Calculated properties

crystal & symmetry & theory & theoretical density [g/cm3] & energy above the convex hull of competing phases [meV/atom] & E_coh [eV/atom] \\
\hline
Mg4Zn4TeS7 & F-43m, No. 216 & r2SCAN & 3.32 & 36 & 3.47 \\